Ga$_{3}$Al$_{3}$As$_{5}$Sb (P3m1) | DFT-LDA | bulk elastic modulus 69 GPa
CoNi$_{3}$GeSi$_{3}$ (Pm) | DFT (PBE) | cell volume per atom 12.5 Å³/atom
SbGaNAs (Pm) | DFT (PBE) | cell volume per atom 20.2 Å³/atom
SnGeTe$_{2}$ (C2/m), (100) in-plane biaxial strain of +0.75% | DFT (PBE) | cell volume per atom 30.4 Å³/atom
Si$_{2}$CGe (P3m1), (10-10) in-plane biaxial strain of -2% | DFT-LDA | cell volume per atom 14.3 Å³/atom
Ag$_{6}$InSn (P4/mmm), (001) in-plane biaxial strain of +2% | DFT (PBE) | mean density of states in a window of roughly ±0.2 eV centred on E$_{F}$ 0.295 states/eV per atom
W$_{2}$S$_{3}$Se (P-6m2), ordered P-6m2 structure with 20% unlike-atom pairs | rev-vdW-DF2 | configurational energy (P3m1 ordering taken as zero) 0.674 meV atom⁻¹
Ti$_{7}$CN$_{6}$ (R-3m), -1.2% [1-100] uniaxial strain | r2SCAN meta-GGA | unit-cell parameter a 2.977 Å | unit-cell edge length c 51.63 Å | theoretical density 5.379 g/cm³ | average nearest-neighbor distance ⟨d$_{NN}$⟩ 2.105 Å | d$_{min}$(C–first shell) 2.110 Å | distance from carbon to the furthest atom in its first coordination sphere 2.120 Å
W$_{6}$Mo (Fmmm), (010) in-plane biaxial strain of +1% | PET-OMat-S (machine-learned potential) | cell volume per atom 16.3 Å³/atom
BST50 (Cm) | AM05 | ΔH$_{f}$ -3.30 eV per atom
Al$_{2}$AsSb (P3m1) | PET-OMat-S (machine-learned potential) | minimum optical phonon frequency ω$_{min}$ at the Γ point (imaginary modes negative) 35.22 cm⁻¹
Ge$_{5}$C (P-62m), (0001) in-plane biaxial strain of -1% | DFT (PBE) | calculated VBM–CBM gap 0.00 eV
Cr3Si-type V$_{3}$As, (110) in-plane biaxial strain of +1.5% | DFT-LDA | cell volume per atom 12.7 Å³/atom
Mg$_{2}$CdHgTe$_{4}$ (Cm), (001) in-plane biaxial strain of +0.75% | MACE-MPA-0 (machine-learned potential) | strain energy 0.570 meV atom⁻¹ | ⟨σ$_{∥}$⟩ (tension positive) 0.340 GPa
Ba3ZrTi2O9 (Pmm2) | r2SCAN meta-GGA | cell volume per atom 13.7 Å³/atom
Zr$_{2}$SiGeO$_{8}$ (Imm2) | r2SCAN meta-GGA | ΔH$_{f}$ -2.92 eV per atom